We ran HSE06@PBE on AgKBr2 (No. 123) and found that its calculated band gap is 1.76 eV.
When MgAgCu (No. 74) is calculated with AM05, the calculated band gap is 0.00 eV.
When GaBNP (No. 156) (at 0.5 GPa) is calculated with rev-vdW-DF2, the calculated band gap is 0.00 eV.
Experiment gives ZnTiO3 (R-3) a band gap of 3.06 eV. We ran HSE on LN-type ZnTiO3 and found that its calculated band gap is 4.46 eV.